Computed values

Crystal, Space group, Method, Result
Heusler Pd2MnSn, -, r²SCAN, elastic constant (C11) 156 GPa; elastic constant (C12) 134 GPa; elastic constant (C44) 72.5 GPa
LiSr3NbO6, R-3c, r²SCAN, bulk modulus 101 GPa